Calculated properties

BiSbSe2Te, atomically thin sheet
functional: WC
remark: doubtful: it includes the strain energy of another functional's geometry
mixing enthalpy ΔH_mix with respect to Bi2Se2Te and Sb2Se2Te in the same 2D structure: 0.626 meV/atom